Calculations on WRh3 [I4/mmm] with HSE06 hybrid DFT yield a theoretical band gap of 0.0 eV.
With GGA-PBEsol, we obtain for the (100) surface of YCoSi [P4/nmm] (5.9 Å film) a theoretical band gap of 0.0 eV.